Calculations on a free-standing (001) slab of polar orthorhombic (Pca21) HfO$_2$ with 6 cation layers (polar axis c, 1×2 cell, with 2 × (OH⁻ added on the positive face and H⁺ added on the negative face), doped with 1 N for O and 1 F for O per 52 Å² cell, dopants in the outermost cation layer at the polarization's negative face) with LDA on r2SCAN+rVV10 geometries (remark: not checked against measurements; sensitive to the arrangement of H) yield a vacuum-level step change ΔΔE_vac (doped minus undoped, positive minus negative side of the polarisation) of -0.91 eV.